TiO(SO4)·H2O (P212121): calculated and measured properties

### Density
| source | value | notes |
|---|---|---|
| expt. | 2.71 g/cm³ | orthorhombic |
| r²SCAN+rVV10 | 2.81 g/cm³ | calculated |
| r2SCAN meta-GGA | 2.73 g/cm³ | calculated |